Crystal; System; Theory; Remark; Work function change upon coating (vacuum level shift, no band bending) [eV]
bare β-Ga2O3(010); ordered monolayer of the carboxylic acid C7H6O2 (R-COOH → RCOO* + H*, R = phenyl, H* on a surface anion), 1.46 molecules per nm², 1 per cell; r2SCAN+rVV10 on rev-vdW-DF2 geometries; "this kind of calculation missed its lab check; such changes were mostly too negative"; -1.49